First-principles data

## PdCo3 (space group Imm2)
SevenNet-0 (machine-learned potential) results
remark: without LO-TO splitting
maximum zone-center phonon frequency (no LO-TO splitting): 257 1/cm

## SnSi3O8 (space group C2)
PBEsol results
average electron effective mass: 0.75 m_0